First-principles data

| Formula | Symmetry | System | Method | Remark | Maximum zone-center phonon frequency (no LO-TO splitting) [cm-1] |
|---|---|---|---|---|---|
| In3AlAs2Sb2 | P3m1 | -2% uniaxial strain along [0001] | PET-OMAD-S (machine-learned potential) | without LO-TO splitting | 339 |
| Ga4Te3Se | P3m1 | at 6 GPa | PET-OMat-S+D3(BJ) (machine-learned potential) | without LO-TO splitting | 315 |
| Ba3LaO4 | C2/m | biaxial ε∥ = -3%, (001) plane | PBEsol | without LO-TO splitting | 385 |
| CuCd2InSe4 | Cm | biaxial ε∥ = +2%, (010) plane | BEEF-vdW | without LO-TO splitting | 184 |
| Ti2Sn3S7Se3 | P3m1 | +0.75% uniaxial strain parallel to [11-20] | rVV10 | without LO-TO splitting | 340 |
| La4Ti3O12 | R-3 | biaxial ε∥ = +0.75%, (0001) plane | r2SCAN | without LO-TO splitting | 743 |
| Sr2TeI2 | P-3m1 | - | vdW-DF-cx | without LO-TO splitting | 157 |
| AcF2I | P-3m1 | ε = -2.4% along [1-100], all other strain components zero | HSE06+D3(BJ) | without LO-TO splitting | 360 |